Calculated properties

aluminum (space group Fm$\bar{3}$m), tin atoms randomly occupying aluminum lattice sites, 12.0 for every 100 atomic sites of the perfect crystal by PBEsol => mass density 3.58 g cm⁻³, ΔV/V$_{0}$ vs. the defect-free crystal with equal site count (uncertainty ≥ 0.5 percentage points) 8.7 %
bare Ir(111), band of the bend of CH bonded to two C and Pt (the 4th highest in wavenumber of 4 such; one mode per cell) at the reacting site after the step Pt(MeCp)Me3 → C9H15Pt* + H* (Pt(MeCp)Me3 dissociates at a C-H bond of the ring's methyl), 1.0 nm² cell by rev-vdW-DF2 (remark: not checked against measurements; the product may have lower forms) => out-of-plane IR intensity per cell 3.0 km/mol